Relaxed structures from a DFT study of Ba on Hf's site next to a vacancy of O in HfO2 (P21/c)

They can include metastable forms and reference structures, such as a clean host or a free molecule. Learned potentials proposed many of the starting structures, and made any amorphous part.

A periodic cell (BaHf47O95), relaxed in HSE06:
143
Lattice="-4.2489 10.3633 -5.2169 4.2489 10.3633 5.2169 11.0918 -5.1816 -5.2374" pbc="T T T"
O 6.123 6.554 -7.848
O 6.523 3.694 -7.696
O 6.704 9.045 -7.736
O 8.462 0.834 -7.017
O 3.352 6.014 -7.028
O 8.479 11.258 -7.043
Hf 5.13 4.971 -6.782
Hf 5.104 10.131 -6.776
O 8.568 6.042 -6.743
Hf 7.293 2.357 -6.321
Hf 7.297 7.531 -6.311
Hf 2.251 7.552 -6.349
O 9.056 3.443 -6.142
O 9.025 -1.73 -6.047
O 3.912 3.458 -6.014
O 3.932 8.624 -6.044
O 9.031 8.657 -6.022
O -1.307 8.809 -5.803
O 10.825 -3.879 -5.446
O 10.843 1.277 -5.364
O 0.636 6.416 -5.355
O 5.743 1.25 -5.333
O 5.725 6.426 -5.293
O 0.601 11.611 -5.313
O 5.703 11.611 -5.347
O 10.892 11.563 -5.345
O 10.906 6.478 -5.234
O 6.242 3.924 -5.114
O 1.128 9.078 -5.15
O 6.206 9.106 -5.119
O 8.047 1.741 -4.408
O 2.91 6.912 -4.423
O 2.896 12.086 -4.408
O 8.01 12.057 -4.442
O -2.188 12.395 -4.407
O 7.996 6.983 -4.333
Hf 4.677 2.801 -4.153
Hf 9.759 2.801 -4.16
Hf -0.325 7.785 -4.239
Hf 4.642 13.155 -4.156
Hf 9.701 13.152 -4.152
Hf 9.845 -2.467 -4.137
Hf 4.648 7.983 -4.137
Hf 9.738 8.013 -4.11
Hf -0.454 13.238 -4.147
Ba -2.861 10.233 -3.798
Hf 6.91 0.191 -3.699
Hf 11.986 0.213 -3.713
Hf 1.822 5.346 -3.681
Hf 6.872 5.407 -3.71
Hf 1.714 10.591 -3.706
Hf 6.844 10.57 -3.708
Hf 11.979 10.57 -3.699
Hf 6.876 15.752 -3.715
Hf 12.011 5.42 -3.648
O 8.619 4.356 -3.48
O 8.62 -0.894 -3.437
O 3.525 4.325 -3.427
O 3.407 9.473 -3.414
O 8.574 9.511 -3.407
O 3.473 14.68 -3.426
O 8.558 14.663 -3.426
O 10.408 1.339 -2.756
O 10.399 11.629 -2.752
O 5.31 1.318 -2.719
O 0.251 6.484 -2.722
O 5.305 6.531 -2.715
O 10.403 6.529 -2.699
O 0.289 9.072 -2.653
O 0.106 11.699 -2.69
O 5.274 11.685 -2.74
O 5.304 16.874 -2.729
O 5.795 -1.345 -2.52
O 0.688 3.848 -2.505
O 5.812 3.838 -2.514
O 10.877 3.849 -2.526
O 5.748 9.035 -2.51
O 10.901 9.03 -2.508
O 0.697 14.233 -2.476
O 5.782 14.186 -2.521
O 7.612 0.841 -1.807
O 2.503 0.87 -1.782
O 7.59 6.025 -1.784
O 2.528 6.061 -1.802
O 12.716 6.063 -1.811
O 2.42 11.2 -1.805
O 7.6 11.231 -1.818
O 2.539 16.452 -1.769
Hf 4.234 15.301 -1.566
Hf 4.231 -0.205 -1.537
Hf -0.908 4.944 -1.511
Hf 4.271 4.985 -1.526
Hf 9.326 4.976 -1.539
Hf 4.195 10.162 -1.538
Hf 9.33 10.16 -1.536
Hf -0.908 15.331 -1.512
Hf -0.831 10.263 -1.29
Hf 1.348 2.408 -1.073
Hf 6.441 2.37 -1.102
Hf 11.52 2.381 -1.11
Hf 1.32 7.532 -1.082
Hf 6.439 7.566 -1.092
Hf 11.557 7.572 -1.074
Hf 6.46 12.741 -1.09
Hf 1.341 12.784 -1.058
Hf 1.279 17.937 -1.095
O 3.115 3.488 -0.869
O 8.161 3.429 -0.845
O 13.131 3.524 -0.808
O 2.995 8.667 -0.822
O 8.145 8.653 -0.8
O 3.069 13.807 -0.827
O 9.979 6.438 -0.113
O 4.87 6.462 -0.103
O 4.876 11.629 -0.136
O 0.056 19.288 -0.067
O 10.429 3.927 0.096
O 0.236 3.965 0.099
O 5.404 3.962 0.099
O 0.268 9.127 0.128
O 5.327 9.121 0.086
O 10.463 9.107 0.101
O 0.257 14.27 0.136
O 5.371 14.294 0.098
O 2.05 6.925 0.769
O 7.178 6.911 0.802
O 12.301 6.901 0.804
O 2.104 12.095 0.818
O 7.196 12.073 0.806
O 2.034 17.419 0.922
Hf 3.784 8 1.072
Hf 8.906 7.98 1.075
Hf 3.816 13.165 1.088
Hf 6.009 5.419 1.532
Hf 6.001 10.58 1.524
O 2.681 4.434 1.78
O 2.611 9.489 1.816
O 2.647 14.716 1.773
O 7.7 9.443 1.861
O 4.451 6.548 2.503
O 4.458 11.69 2.456
O 4.946 9.038 2.686
Hf 3.347 10.15 3.707

A periodic cell (BaHf47O95, charge -1, net moment 1 μB), relaxed in HSE06:
143
Lattice="-4.2489 10.3633 -5.2169 4.2489 10.3633 5.2169 11.0918 -5.1816 -5.2374" pbc="T T T"
O 6.099 6.558 -7.853
O 6.489 3.678 -7.687
O 6.703 9.039 -7.743
O 8.455 0.832 -7.02
O 3.334 6.019 -7.021
O 8.474 11.247 -7.035
Hf 5.112 4.971 -6.78
O 8.582 6.034 -6.767
Hf 5.101 10.118 -6.774
Hf 7.285 2.349 -6.323
Hf 2.215 7.547 -6.324
Hf 7.316 7.507 -6.327
O 9.059 3.413 -6.124
O 9.007 -1.717 -6.04
O 3.906 3.458 -6.018
O 3.916 8.623 -6.039
O 9.033 8.652 -6.035
O -1.294 8.774 -5.849
O 10.791 -3.854 -5.483
O 10.852 1.272 -5.353
O 5.736 1.247 -5.339
O 0.615 6.443 -5.335
O 5.729 6.42 -5.3
O 10.9 6.455 -5.287
O 0.615 11.623 -5.326
O 5.7 11.604 -5.347
O 10.877 11.554 -5.345
O 6.238 3.921 -5.113
O 1.111 9.101 -5.114
O 6.21 9.101 -5.128
O 8.04 1.73 -4.408
O 2.914 6.92 -4.413
O 2.909 12.095 -4.414
O 8.004 12.056 -4.443
O -2.192 12.419 -4.421
O 7.999 6.974 -4.345
Hf 4.667 2.809 -4.151
Hf 9.759 2.796 -4.16
Hf 9.691 13.144 -4.16
Hf -0.446 13.226 -4.157
Hf 9.831 -2.455 -4.144
Hf -0.357 7.911 -4.116
Hf 4.656 7.983 -4.146
Hf 9.748 7.998 -4.133
Hf 4.643 13.161 -4.149
Ba -2.977 10.281 -3.818
Hf 6.898 0.194 -3.695
Hf 11.993 0.215 -3.714
Hf 1.791 5.372 -3.691
Hf 6.873 5.404 -3.714
Hf 11.991 5.415 -3.681
Hf 1.744 10.588 -3.695
Hf 6.848 10.56 -3.713
Hf 11.984 10.575 -3.711
Hf 6.866 15.756 -3.712
O 8.605 4.34 -3.471
O 8.609 -0.898 -3.431
O 3.513 4.339 -3.443
O 3.467 9.501 -3.428
O 8.58 9.502 -3.419
O 3.48 14.685 -3.424
O 8.549 14.667 -3.431
O 10.405 1.331 -2.753
O 10.396 11.619 -2.759
O 5.309 1.324 -2.725
O 0.217 6.484 -2.709
O 5.308 6.532 -2.72
O 10.395 6.517 -2.722
O 0.161 11.692 -2.711
O 5.294 11.692 -2.741
O 5.294 16.88 -2.728
O 5.784 -1.342 -2.499
O 5.805 3.841 -2.517
O 10.869 3.844 -2.526
O 0.682 3.855 -2.508
O 0.643 9.002 -2.508
O 5.776 9.029 -2.511
O 10.897 9.016 -2.513
O 0.696 14.226 -2.484
O 5.779 14.196 -2.511
O 7.613 0.842 -1.806
O 2.494 0.87 -1.779
O 7.592 6.025 -1.789
O 2.523 6.055 -1.808
O 12.701 6.063 -1.83
O 2.476 11.223 -1.806
O 7.605 11.227 -1.819
O 2.526 16.432 -1.778
Hf 4.216 -0.208 -1.518
Hf -0.908 4.953 -1.51
Hf 4.264 4.987 -1.537
Hf 9.325 4.971 -1.542
Hf 4.216 10.158 -1.538
Hf 9.333 10.151 -1.544
Hf -0.902 15.329 -1.519
Hf 4.23 15.321 -1.541
Hf -0.817 10.177 -1.387
Hf 1.341 2.417 -1.084
Hf 6.441 2.37 -1.105
Hf 11.511 2.374 -1.114
Hf 1.343 7.539 -1.078
Hf 6.442 7.563 -1.092
Hf 11.554 7.567 -1.083
Hf 6.457 12.741 -1.095
Hf 1.336 12.763 -1.071
Hf 1.297 17.933 -1.084
O 3.121 3.483 -0.888
O 8.161 3.433 -0.843
O 13.105 3.531 -0.813
O 8.153 8.644 -0.806
O 3.045 8.652 -0.812
O 3.062 13.816 -0.82
O 9.975 6.438 -0.12
O 4.875 6.459 -0.106
O 4.882 11.629 -0.138
O 0.025 19.267 -0.101
O 10.426 3.927 0.1
O 0.231 3.967 0.094
O 5.404 3.962 0.093
O 0.259 9.11 0.138
O 5.357 9.122 0.088
O 10.461 9.106 0.107
O 0.26 14.264 0.127
O 5.367 14.298 0.101
O 2.066 6.93 0.803
O 7.179 6.913 0.805
O 12.294 6.899 0.799
O 2.097 12.087 0.809
O 7.192 12.081 0.806
O 2.031 17.394 0.905
Hf 3.798 8 1.079
Hf 8.902 7.987 1.08
Hf 3.805 13.168 1.082
Hf 6.011 5.412 1.532
Hf 6.002 10.582 1.521
O 2.688 4.433 1.772
O 2.608 9.494 1.804
O 7.711 9.463 1.849
O 2.635 14.7 1.784
O 4.457 11.693 2.444
O 4.456 6.544 2.505
O 4.948 9.042 2.678
Hf 3.33 10.148 3.687

A periodic cell (BaHf47O95, charge -2), relaxed in HSE06:
143
Lattice="-4.2489 10.3633 -5.2169 4.2489 10.3633 5.2169 11.0918 -5.1816 -5.2374" pbc="T T T"
O 6.079 6.568 -7.854
O 6.474 3.67 -7.682
O 6.704 9.039 -7.748
O 8.452 0.832 -7.022
O 3.334 6.021 -7.028
O 8.473 11.247 -7.032
Hf 5.104 4.972 -6.78
O 8.58 6.036 -6.784
Hf 5.099 10.11 -6.772
Hf 7.281 2.344 -6.324
Hf 2.194 7.535 -6.309
Hf 7.323 7.498 -6.334
O 9.044 3.404 -6.093
O 9 -1.705 -6.042
O 3.906 3.455 -6.022
O 3.915 8.62 -6.038
O 9.034 8.652 -6.041
O -1.286 8.749 -5.872
O 10.771 -3.836 -5.509
O 0.663 6.398 -5.352
O 5.734 1.244 -5.342
O 10.855 1.266 -5.344
O 5.735 6.416 -5.303
O 10.907 6.456 -5.307
O 0.621 11.63 -5.334
O 5.7 11.6 -5.348
O 10.867 11.552 -5.345
O 6.235 3.919 -5.111
O 1.11 9.094 -5.104
O 6.215 9.1 -5.132
O 8.038 1.72 -4.406
O 2.932 6.918 -4.409
O 8.003 6.969 -4.351
O 2.911 12.093 -4.417
O 8.003 12.056 -4.445
Hf 9.825 -2.447 -4.151
Hf 9.76 2.797 -4.16
Hf 9.761 7.984 -4.151
Hf 9.689 13.142 -4.166
Hf -0.441 13.222 -4.157
Hf 4.662 2.814 -4.148
Hf 4.656 7.989 -4.149
Hf 4.638 13.157 -4.147
Hf -0.412 8.026 -4.036
Ba -3.035 10.306 -3.831
Hf 6.891 0.194 -3.692
Hf 11.995 0.215 -3.712
Hf 1.77 5.392 -3.705
Hf 6.873 5.403 -3.715
Hf 11.979 5.411 -3.712
Hf 1.726 10.58 -3.686
Hf 6.853 10.554 -3.715
Hf 11.988 10.58 -3.719
Hf 6.864 15.758 -3.715
O 3.508 4.343 -3.454
O 8.596 4.331 -3.46
O 8.604 -0.902 -3.429
O 3.488 9.515 -3.436
O 8.586 9.496 -3.427
O 3.486 14.686 -3.432
O 8.547 14.667 -3.437
O 10.395 11.614 -2.764
O 5.31 1.326 -2.726
O 10.404 1.328 -2.75
O 0.204 6.504 -2.705
O 5.313 6.533 -2.722
O 10.39 6.508 -2.735
O 0.209 11.741 -2.704
O 5.307 11.694 -2.742
O 5.294 16.881 -2.742
O 5.781 -1.343 -2.49
O 5.803 3.843 -2.518
O 10.867 3.841 -2.529
O 0.678 3.863 -2.509
O 0.795 8.988 -2.459
O 5.79 9.027 -2.513
O 10.898 9.006 -2.518
O 0.701 14.244 -2.485
O 5.782 14.197 -2.509
O 7.614 0.84 -1.806
O 2.492 0.867 -1.774
O 2.524 6.049 -1.814
O 7.594 6.024 -1.789
O 12.696 6.065 -1.849
O 2.505 11.231 -1.804
O 7.612 11.223 -1.821
O 2.529 16.424 -1.781
Hf 9.337 10.145 -1.551
Hf 4.211 -0.215 -1.499
Hf -0.904 4.964 -1.514
Hf 4.26 4.987 -1.546
Hf 9.325 4.968 -1.543
Hf -0.837 10.111 -1.466
Hf 4.22 10.154 -1.543
Hf -0.897 15.329 -1.521
Hf 4.237 15.322 -1.529
Hf 1.342 2.422 -1.09
Hf 6.441 2.367 -1.104
Hf 11.506 2.371 -1.116
Hf 1.359 7.535 -1.069
Hf 6.444 7.562 -1.092
Hf 11.557 7.563 -1.093
Hf 6.455 12.738 -1.096
Hf 1.33 12.75 -1.08
Hf 1.308 17.928 -1.08
O 3.127 3.48 -0.899
O 8.163 3.431 -0.844
O 13.091 3.539 -0.816
O 3.079 8.635 -0.806
O 8.158 8.64 -0.809
O 3.065 13.818 -0.818
O 9.978 6.438 -0.128
O 4.88 6.454 -0.107
O 4.889 11.619 -0.141
O 0.01 19.257 -0.124
O 10.423 3.925 0.1
O 0.23 3.97 0.09
O 5.405 3.96 0.091
O 0.261 9.091 0.134
O 5.378 9.118 0.09
O 10.462 9.105 0.107
O 0.263 14.269 0.12
O 5.374 14.27 0.109
O 2.056 2.069 0.788
O 2.081 6.923 0.818
O 7.183 6.915 0.805
O 12.294 6.896 0.788
O 2.104 12.075 0.802
O 7.198 12.077 0.804
O 2.02 17.391 0.898
Hf 3.81 7.999 1.082
Hf 8.903 7.99 1.082
Hf 3.803 13.167 1.078
Hf 6.016 5.407 1.533
Hf 6.007 10.579 1.519
O 2.689 4.431 1.771
O 2.608 9.492 1.794
O 7.718 9.468 1.848
O 2.632 14.695 1.784
O 4.463 11.695 2.436
O 4.462 6.546 2.506
O 4.951 9.045 2.672
Hf 3.322 10.149 3.671

A periodic cell (BaHf47O95, charge -2), relaxed in HSE06:
143
Lattice="-4.2489 10.3633 -5.2169 4.2489 10.3633 5.2169 11.0918 -5.1816 -5.2374" pbc="T T T"
Hf 7.719 5.455 -8.911
O 6.126 6.559 -7.946
O 6.651 3.866 -7.739
O 6.644 9.049 -7.735
O 8.565 0.981 -7.198
O 3.377 6.055 -7.049
O 8.445 11.228 -7.04
O 8.399 6.076 -6.946
Hf 5.079 4.978 -6.761
Hf 5.077 10.152 -6.754
Hf 7.319 2.382 -6.356
Hf 2.178 7.57 -6.29
Hf 7.267 7.584 -6.298
O -1.303 8.633 -6.285
O 8.997 -1.706 -6.075
O 9.036 3.461 -6.076
O 3.921 3.458 -6.039
O 3.947 8.623 -6.042
O 9.003 8.643 -6.032
O 10.825 -3.888 -5.367
O 5.749 1.254 -5.363
O 0.807 6.266 -5.389
O 10.731 11.584 -5.392
O 10.824 1.275 -5.306
O 5.733 6.434 -5.33
O 10.848 6.459 -5.341
O 0.571 11.634 -5.326
O 5.732 11.62 -5.335
O 1.2 9.165 -5.217
O 6.234 3.923 -5.129
O 6.221 9.129 -5.105
O 8.055 1.698 -4.483
O 2.976 6.906 -4.413
O 8.022 6.94 -4.379
O 2.916 12.052 -4.423
O 8.04 12.112 -4.411
O -2.253 12.206 -4.386
Hf 9.754 -2.361 -4.168
Hf 4.681 2.788 -4.15
Hf 9.767 2.804 -4.152
Hf 9.801 13.181 -4.165
Hf 4.659 7.995 -4.13
Hf 9.762 7.987 -4.144
Hf 4.627 13.149 -4.145
Hf -0.469 13.174 -4.14
Ba -0.775 7.72 -4.002
Hf 11.942 10.622 -3.817
Hf 6.863 0.21 -3.716
Hf 11.963 0.229 -3.712
Hf 1.839 5.373 -3.687
Hf 6.879 5.394 -3.706
Hf 11.971 5.397 -3.711
Hf 1.698 10.51 -3.698
Hf 6.88 10.595 -3.701
Hf 6.874 15.766 -3.7
O 8.589 -0.858 -3.438
O 3.529 4.289 -3.414
O 8.593 4.314 -3.434
O 3.477 9.494 -3.417
O 8.599 9.519 -3.444
O -1.623 9.844 -3.397
O 3.484 14.677 -3.438
O 8.602 14.683 -3.439
O 5.316 1.33 -2.734
O 10.398 1.349 -2.723
O 5.345 6.521 -2.728
O 10.397 6.498 -2.738
O 0.204 11.747 -2.704
O 5.31 11.702 -2.726
O 10.415 11.689 -2.745
O 5.299 16.875 -2.746
O 5.795 -1.353 -2.552
O 0.66 3.783 -2.504
O 5.825 3.829 -2.51
O 10.891 3.847 -2.488
O 0.426 6.307 -2.491
O 5.794 9.032 -2.503
O 10.866 8.994 -2.509
O 0.671 14.224 -2.508
O 5.795 14.203 -2.502
O 0.754 9.122 -2.34
O 2.494 0.884 -1.812
O 7.617 0.869 -1.833
O 7.606 6.019 -1.786
O 12.711 6.049 -1.82
O 2.683 6.131 -1.818
O 7.611 11.214 -1.802
O 2.525 11.252 -1.807
O 2.482 16.364 -1.755
Hf 4.204 -0.271 -1.522
Hf -0.873 4.978 -1.534
Hf 4.269 4.965 -1.52
Hf 9.325 4.952 -1.524
Hf 9.338 10.135 -1.547
Hf -0.907 10.198 -1.521
Hf 4.219 10.158 -1.536
Hf -0.925 15.312 -1.543
Hf 4.247 15.302 -1.525
Hf 6.422 2.343 -1.081
Hf 1.33 2.377 -1.093
Hf 11.551 2.384 -1.088
Hf 1.362 7.56 -1.067
Hf 6.447 7.559 -1.089
Hf 11.537 7.553 -1.111
Hf 1.34 12.741 -1.099
Hf 6.444 12.737 -1.081
Hf 1.271 17.889 -1.147
O 8.155 3.43 -0.819
O 3.052 3.479 -0.819
O 13.268 3.462 -0.829
O 8.18 8.609 -0.844
O 3.079 8.657 -0.784
O 3.076 13.789 -0.829
O 4.906 6.434 -0.102
O 9.984 6.431 -0.128
O 4.879 11.601 -0.109
O 5.371 3.922 0.114
O 10.451 3.923 0.112
O 0.219 3.957 0.101
O 5.384 9.101 0.103
O 10.475 9.112 0.084
O 5.382 14.208 0.132
O 0.234 14.282 0.088
O 0.226 19.519 0.09
O 0.22 9.106 0.17
O 2.075 6.903 0.811
O 7.181 6.921 0.827
O 12.286 6.916 0.783
O 2.05 12.11 0.821
O 7.195 12.095 0.795
Hf 3.795 8.005 1.079
Hf 8.906 7.992 1.075
Hf 3.789 13.173 1.086
Hf 6.013 5.392 1.528
Hf 6.018 10.579 1.516
O 7.776 9.561 1.712
O 2.666 14.808 1.701
O 2.6 4.334 1.788
O 2.579 9.489 1.8
O 4.422 6.505 2.472
O 4.422 11.682 2.484
O 4.869 9.05 2.673
Hf 3.353 10.163 3.682
